Calculated properties

[r2SCAN] PbP (I4mm): crystal density = 7.86 g cm⁻³, signed distance to the hull of all other phases (positive above) = 169 meV per atom, electronic DOS g(EF) = 0.29 per eV per atom
[r2SCAN] Mn-Ru-Sn compound MnRuSn (F-43m): net magnetic moment μ = 0.00 μB/atom
[r2SCAN] chromium manganese silicide CrMnSi4 (C222) (remark: the magnetic order is undecided): largest site-resolved magnetic moment = 1.60 μ_B, spontaneous magnetization = 0.17 T, abs((N_↑ − N_↓)/(N_↑ + N_↓)) at EF = 100 %, FM stabilisation energy against the most favourable competing order = 0.2 meV per magnetic atom
[r²SCAN+rVV10] hafnium tin sulfide HfSn2S4 (Pnma): formation energy per atom = -1.05 eV per atom
[HSE06+D3] Pd3P4S2 (Pbca): calculated E_gap = 1.48 eV
[r2SCAN] ZnIn3AsSe4 (R3m): shear modulus = 17 GPa, Young modulus = 42 GPa
[HSEsol] Al3BeAs3Te (Pmn21) (remark: without LO-TO splitting): maximum zone-center phonon frequency (no LO-TO splitting) = 523 cm⁻¹
[r²SCAN+rVV10] yttrium germanide YGe3 (Cmcm), (150) facet: vacuum work function = 3.96 eV
[r²SCAN+D4] Nb2S3I4 (C2): net magnetic moment μ = 0.00 μB/atom
[r2SCAN] holmium yttrium ruthenium boride HoYRu2B4 (Pmn21): formation energy per atom = -0.67 eV per atom
[LDA] Mo3C2 (C2/m): bulk modulus = 265 GPa
[r²SCAN+rVV10] barium gold tin sulfide BaAu2SnS4 (I222): bulk modulus = 35 GPa
[r2SCAN] gallium oxide GaO (Pnnm), (110) facet: surface formation energy = 0.94 J m-2
[HSE06 with spin-orbit coupling] YBiZrO5 (R3m): CBM spin splitting (HSE06) = 798 meV, HSE06+SOC band gap = 3.87 eV, HSE06 spin-splitting energy ΔE at the VBM = 7 meV, direct–fundamental bandgap difference ΔEg in HSE06 with SOC = 0.06 eV, valence-band-edge valley splitting calculated with HSE06 = 7 meV
[r²SCAN+U] MgNiTiO9P2 (Pnma) (remark: the magnetic order is undecided): largest site-resolved magnetic moment = 1.72 μ_B, spontaneous magnetization = 0.14 T, FM stabilisation energy against the most favourable competing order = 0.0 meV per magnetic atom
[r²SCAN+rVV10] BaPr5P4 (P-3m1), no spin: average volume per atom = 31.6 A^3/atom
[r²SCAN, from the optical spectrum] actinium niobium oxide AcNb2O6 (P4/mmm): intraband plasma frequency = 2.98 eV
[r2SCAN] barium titanium oxide Ba3Ti2O7 (Fmm2): crystal density = 5.96 g cm⁻³, signed distance to the hull of all other phases (positive above) = 5 meV per atom, cohesive energy of the solid = 6.28 eV per atom
[r²SCAN+U+rVV10] CuNOF4 (I4cm): net magnetic moment μ = 0.00 μB/atom
[r²SCAN+rVV10] CaSbS2F (Pca21): crystal density = 3.90 g cm⁻³, signed distance to the hull of all other phases (positive above) = -4 meV per atom, cohesive energy of the solid = 4.36 eV per atom
[r2SCAN] Mg2BC (P63/mmc): formation energy per atom = 0.07 eV per atom
[Boltzmann equation in r²SCAN] Be2La2SiO7 (P-421m), temperature: 300: κl,avg (300 K, phonon BTE, r2SCAN) = 7.48 W/mK, minimum over directions of the r2SCAN lattice thermal conductivity (LTC) at 300 K = 7.20 W/mK, lattice thermal conductivity anisotropy ratio κ_max/κ_min at 300 K (BTE, r2SCAN) = 1.11, mean phonon Γ/ω at 300 K (r2SCAN BTE) = 1.98 %, wave-like tunneling fraction of the lattice thermal conductivity at 300 K from the Boltzmann transport equation with r2SCAN = 7.37 %
[HSE06] thallium scandium telluride TlScTe2 (R-3m): calculated E_gap = 0.67 eV
[r2SCAN] calcium yttrium copper oxide Ca2YCu3O6 (C2/m): shear modulus = 66 GPa, Young modulus = 171 GPa